First-principles data

## Cd3Mg2ZnSe5Te (space group Cm)
GGA-PBEsol results
energy of mixing from Cd3Zn3Se5Te and Cd3Mg3Se5Te in the Cm structure: 9.681 meV/atom